First-principles data

With r2SCAN, we obtain for the (111) intrinsic stacking fault in GaSb (space group F$\bar{4}$3m, no. 216) (stretched by 3% perpendicular to the plane, with the work term for that constant stress included, periodic images 51 Å apart) (remark: not checked against measurements; a shift away from the gap comes only from the repetition) a theoretical band gap narrowing of 0.007 eV, a valence band edge relative to the perfect crystal's of 0.018 eV and a conduction band edge relative to the perfect crystal's of 0.011 eV.

Calculations on the coherent twin interface on the (111) plane in GaP (space group F$\bar{4}$3m, no. 216) (rotational twin, 2% biaxial compressive strain in-plane, periodic images 35 Å apart) with TASK on r²SCAN geometries (remark: not checked against measurements; a shift away from the gap comes only from the repetition) yield a theoretical band gap narrowing of -0.029 eV, a valence band edge relative to the perfect crystal's of 0.010 eV and a conduction band edge relative to the perfect crystal's of 0.040 eV.

Calculations on the deformation-type intrinsic stacking fault (I2) on (0001) in GaN (space group P6$_3$mc, no. 186) (stretched by 3% perpendicular to the plane, with the work term for that constant stress included, periodic images 48 Å apart) with r2SCAN (remark: not checked against measurements) yield a theoretical band gap narrowing of 0.042 eV, a valence band edge relative to the perfect crystal's of 0.020 eV and a conduction band edge relative to the perfect crystal's of -0.022 eV.

Calculations on the intrinsic stacking fault on (111) in SiC (space group F-43m) (repeated every 50 Å) with r2SCAN (remark: not checked against measurements; a shift away from the gap comes only from the repetition; not converged with the faults' spacing) yield a theoretical band gap narrowing of 0.034 eV, a valence band edge relative to the perfect crystal's of 0.060 eV and a conduction band edge relative to the perfect crystal's of 0.026 eV.

Calculations on the antiphase boundary on (110) in BN (space group F-43m) (after sliding sideways from the ideal structure, under 2% tensile biaxial strain in the plane, repeated every 30 Å) with r2SCAN (remark: not checked against measurements) yield a theoretical band gap narrowing of 1.249 eV, a valence band edge relative to the perfect crystal's of 1.186 eV and a conduction band edge relative to the perfect crystal's of -0.063 eV.

Calculations on the (111) ESF in Si (space group Fd$\bar{3}$m, no. 227) (spacing between periodic images d = 50 Å) with HSE06 on r²SCAN geometries (remark: a shift away from the gap comes only from the repetition) yield a theoretical band gap narrowing of 0.022 eV, a valence band edge relative to the perfect crystal's of 0.052 eV and a conduction band edge relative to the perfect crystal's of 0.030 eV.

With r2SCAN, we obtain for the (111) intrinsic stacking fault in C (space group Fd$\bar{3}$m, no. 227) (ε$_⊥$ = −3% (tension positive), energies as enthalpies at the resulting constant normal stress, period 46 Å) (remark: not checked against measurements; a shift away from the gap comes only from the repetition) a theoretical band gap narrowing of -0.048 eV, a valence band edge relative to the perfect crystal's of -0.023 eV and a conduction band edge relative to the perfect crystal's of 0.026 eV.

With HSE06 on r²SCAN geometries, we obtain for the coherent twin interface on the (111) plane in ZnTe (space group F$\bar{4}$3m, no. 216) (rotation-type twin, normal tensile strain ε$_⊥$ = 3%, enthalpy at the fixed stress of that strain, twin-to-twin separation 36 Å) (remark: not checked against measurements; a shift away from the gap comes only from the repetition) a theoretical band gap narrowing of 0.001 eV, a valence band edge relative to the perfect crystal's of 0.005 eV and a conduction band edge relative to the perfect crystal's of 0.004 eV.